First-principles data

| crystal | system | method | remark | bulk modulus (Voigt–Reuss–Hill average) [GPa] | Hill-averaged shear modulus [GPa] |
|---|---|---|---|---|---|
| polar Pca2₁ Hf$_{0.5}$Zr$_{0.5}$O$_{2}$ containing Eu on 12.5% of cation sites together with compensating O-site vacancies on 3.12% of O sites | fully relaxed Hf$_{14}$Zr$_{14}$Eu$_{4}$O$_{62}$ supercell, one special quasi-random structure | LDA | not checked against measurements | 219 | 90 |
| tetragonal P42/nmc HfO$_{2}$ with Sr and Nb substituting 6.25% and 12.5% of the cations, respectively | fully relaxed Hf$_{26}$Nb$_{4}$Sr$_{2}$O$_{64}$ supercell, one special quasi-random structure | r²SCAN+rVV10 | not checked against measurements; the tetragonal cell is distorted, and is tetragonal only on average | 161 | 39 |